DFT results

a tunnelling model on HSE06 + spin-orbit coupling gives Se for Ge in plane 1 (site 7, with 3 Ti, 2 Ge and 1 Si as neighbours) at a contact of amorphous Ti0.50(Si,Ge)0.50 on Si0.5Ge0.5, wide sample 3 a log₁₀ of contact resistivity ρc in Ω-cm² of -8.90.
DFT-r2SCAN predicts that a Σ19(116) grain boundary in Rh with H at interstitial site 1, S at interstitial site 3, substitutional H at the loose site and substitutional P at the tight site has a segregation energy per point defect of -0.689 eV, an EGB of 0.468 J m⁻² and an excess free volume of 0.997 Å.
r2SCAN (VASP, relaxed) predicts that S replacing Ge at site 2 of an amorphous Ti0.50(Si,Ge)0.50 film in contact with Si0.5Ge0.5 (sample 20, coordination: 2 Ti, 2 Ge, 2 Si) has a segregation energy relative to the bulk of -2.24 eV, a ΔΦBn of 0.0845 eV and a dopant-induced volume change of 2.80 Å^3.
PET-MAD (a learned potential) gives atomic oxygen on the Tc monolayer supported on Ir/Mo(110) at a strain of -3% an adsorption energy of oxygen at a coverage of 1/4 ML of -4.68 eV, a differential O chemisorption energy (1/4 → 1/2 ML) of -4.24 eV, a differential O chemisorption energy (1/2 → 1 ML) of -3.45 eV and a wavenumber of the perpendicular mode of adsorbed O at 1/4 ML of 508 cm^-1.
r2SCAN (VASP, relaxed, k points: 3) predicts that the P-for-Si substitution in layer 1 of wide a-Ti0.50Si0.50/Si interface sample 6 (site 5, NN: 1 Ti + 4 Si) has a segregation energy relative to the bulk of -0.431 eV, a ΔΦBn of -0.0448 eV and a dopant-induced volume change of -4.48 Å^3.
ωB97M-V (PySCF) predicts that H3Sn–I bond insertion by GaF has a binding energy of the pre-reaction complex of 28.82 kJ/mol, an insertion barrier relative to separated reactants of 81.85 kJ/mol and an energy of reaction of -36.78 kJ/mol.
PET-MAD (a learned potential) predicts that a Σ3 twist (110) grain boundary in Cu with its roomy atom taken out and its tight atom taken out has a segregation energy per point defect of -0.685 eV, an EGB of 1.36 J m⁻² and an excess free volume of 0.433 Å.
OrbMol (a learned potential, on PBE0 structures) predicts that the exchange reaction of COF2 with F3Si-OH has a barrier of 1.449 eV and a net energy change on reaction of -0.651 eV.
r2SCAN (our DFT code, four layers) gives oxygen on Re(0001) an adsorption energy of oxygen at a coverage of 1/4 ML of -3.84 eV, a differential O chemisorption energy (1/4 → 1/2 ML) of -3.72 eV, a change in work function at a coverage of 1/4 monolayer of 0.10 eV and a wavenumber of the perpendicular mode of adsorbed O at 1/4 ML of 540 cm^-1.
PET-MAD (a learned potential) predicts that a Σ17(334) grain boundary in Mo with O in hole 1 has a segregation energy per point defect of -2.25 eV, an EGB of 0.552 J m⁻² and an excess free volume of 0.300 Å.
PET-MAD (a learned potential) predicts that a Σ3(111) grain boundary in Rh with S in hole 1 has a segregation energy per point defect of -0.248 eV and an excess free volume of 1.59 Å.
HSE06 (Psi4) predicts that the insertion of AlCl into H3C-SiH3 has an insertion barrier relative to separated reactants of 167.23 kJ/mol, an energy of reaction of -74.96 kJ/mol and a triplet energy of the inserting species relative to its singlet of 269.79 kJ/mol.